| formula | case | functional | remark | binding energy (positive if bound) relative to interstitial F 5.1 Å into the amorphous Al2O3, Fermi level at the CBM of amorphous Al2O3 [eV] |
|---|---|---|---|---|
| F-decorated O vacancy near the interface of amorphous Al2O3 on amorphous SiO2 | 5.2 angstroms inside the Al2O3 (amorphous) from interface 1 | HSE06 | one site in one model; not checked against measurements | -0.91 |